Formula & Case & Theory & Average effective coordination number of H & Mean bond length around H [Å] \\
\hline
monoclinic (P21/c) ZrO2 where Y occupies 6.25% of the cation sites and H occupies 3.12% of the anion sites & stress-free, Zr30Y2O62H2 SQS supercell, one configuration & r2SCAN+rVV10 & 2.9 & 2.138 \\